Calculated properties

| Formula | Space group | System | Method | Formation enthalpy [eV] |
|---|---|---|---|---|
| hafnium tungsten titanium oxide HfWTi$_2$O$_8$ | C2, monoclinic | neutral hafnium self-interstitial, 36-atom cell, from the pure elements | r2SCAN+D3(BJ) | -0.34 |